DFT results

| Formula | Symmetry | Case | Functional | Remark | Result | expt. |
|---|---|---|---|---|---|---|
| zircon-type HfSiO4 | - | Si_Hf (q = 0), 36-atom simulation cell | HSE06+D3(BJ)-ATM | - | calculated largest E_g near the Fermi energy 4.950 eV; calculated E_LUMO − E_HOMO 4.950 eV | undoped HfSiO4 (amorphous): band gap 6.0 eV |
| H2CoO2 | P-3m1 | sheet, 3 layers | r²SCAN+rVV10 | - | total magnetic moment per atom 0.60 μB/atom | - |
| full-Heusler Co2FeSi | - | Ga_Si, 1 out of 8 | LDA | doubtful | density of states within about 0.4 eV of the Fermi energy 0.866 states/eV per atom; spin polarization near the Fermi level -47.54 % | - |
| Ga3NPAs | P3m1 | - | AM05 | - | density of states within about 0.4 eV of the Fermi energy 0.080 states/eV per atom | - |
| Si6SnGe5 | P31m | - | PBE | - | calculated electronic band gap 0.33 eV | - |
| VO2 | Pnma | (001) surface, d_slab = 8.4 Å | PET-OMat-S (machine-learned potential) | - | surface energy σ 0.81 J/m² | - |
| AgAuF4 | I4/mcm | neutral Ag vacancy, 24-atom cell, from the pure elements | r2SCAN | - | formation energy E_f 1.94 eV | - |
| γ-TiCu | P4/nmm | (001) surface, d_slab = 5.9 Å | PBEsol | - | workfunction 4.18 eV | - |
| SiGeO4 | P63 | - | PBE | - | max. Γ phonon freq. (computed cell) 1153 cm^-1 | - |
| HfSn2S5Se | Cm | isolated sheet, 2 monolayers | PBE+D3(BJ) | - | mean distance to the closest neighbouring atom 2.578 angstrom; thickness d from the bottommost to the topmost atom 9.021 angstrom; average interlayer distance d 5.902 angstrom | - |
| rhombohedral MoB2 | - | N_i (q = 0), 24-atom supercell, Mo-rich conditions | r2SCAN | - | formation energy E_f 3.15 eV | - |
| TaSi3Ge4 | P-43m | Al_Si, 8.33% Al substitution | r2SCAN | doubtful | density of states within about 0.4 eV of the Fermi energy 0.300 states/eV per atom | - |
| ordered In0.4Ga0.6Sb | Imm2 | (100) surface, d_slab = 6.7 Å | r2SCAN | - | surface energy σ 0.53 J/m² | - |
| Ga3PAsSb | P3m1 | v_Ga (q = 0) (next to 3 As and 1 Sb), 24-atom supercell, referenced to the pure elements | PBE | - | formation energy E_f 2.32 eV | - |
| Ti3CN2 | P-3m1 | P substituting for N, 12.5% P | BLYP | - | density of states within about 0.4 eV of the Fermi energy 0.391 states/eV per atom | - |
| In2Ga6P6SbAs | P1 | - | LDA | - | hole effective mass (harmonic mean over directions) 0.114 mₑ | - |
| In2AlGaP4 | Cm | (010) surface, d_slab = 6.1 Å | r2SCAN | - | ionization potential (IP) 5.63 eV | - |
| LuNbO4 | P21 | - | PBEsol | - | calculated minimum vertical band gap 2.868 eV | - |
| NbMoS3Se | P3m1 | - | LDA | - | density of states within about 0.4 eV of the Fermi energy 0.384 states/eV per atom | - |
| MgZr2TiBi2 | Immm | (100) surface, d_slab = 6.3 Å | LDA | doubtful: the cell's symmetry or starting geometry may have kept it from a lower structure | density of states within about 0.2 eV of the Fermi energy 0.975 states/eV per atom | - |
| Ga4Se3S | - | sheet | SCAN | doubtful | ionization potential (IP) 6.25 eV | - |
| 2H-MoTe2 | P63/mmc | isolated sheet, 2 monolayers | LDA | doubtful | hole effective mass (harmonic mean over directions) 0.661 mₑ | - |
| Ba4Hf3ZrS12 | P-1 | - | PET-OMAD-S (machine-learned potential) | - | energy of mixing ΔE_mix (reference states: BaZrS3 and BaHfS3, both in space group Pnma) -0.387 meV/atom | - |
| BaTa2O6 | Pbam | (100) surface, d_slab = 12.2 Å | HSE06@PBE | - | conduction band minimum below the vacuum level 2.49 eV | - |
| B2PAs | P-4m2 | neutral H interstitial, 32-atom cell, from the pure elements | r2SCAN | - | formation energy E_f 2.36 eV | - |
| Ge2Si | P3m1 | neutral Ge vacancy (site 8 of 8), 36-atom cell | HSE06 | doubtful: a missing or small moment may come from starting with too little spin, or none | total spin magnetic moment of the cell 0.000 μB; largest local magnetic moment (spin contribution) 0.000 μB | - |
| SiSe2 | I-42d | - | PBE | - | density 3.752 g/cm³; mean distance to the closest neighbouring atom 2.312 angstrom; lattice parameter a 5.979 angstrom; length of lattice vector c 9.211 angstrom; average distance between Se and its 2 nearest neighbours 2.312 angstrom | SiSe2 (Ibam): density 3.65 g/cm³ |
| HfO2 | - | (001) film, about 8 Å thick, with S for the outermost O | HSE06 | - | calculated electronic band gap 2.64 eV | - |
| CaMg2WO6 | P21/c | - | r2SCAN | - | volume 11.5 A^3/atom | - |
| Ti2Mo2CN | I-4m2 | (100) surface, d_slab = 8.4 Å | LDA | doubtful: it includes the strain energy of another functional's geometry | surface energy σ 2.45 J/m² | - |
| L12 PdAu3 | Pm-3m | - | PBEsol | doubtful | density of states within about 0.2 eV of the Fermi energy 0.327 states/eV per atom | - |
| Ta2Ti2PN3 | I4/mmm | - | PBE+rVV10L | doubtful: it includes the strain energy of another functional's geometry | energy of mixing ΔE_mix (reference states: TaTiN2 and TaTiP2, both in space group P4/mmm) 269.9 meV/atom | - |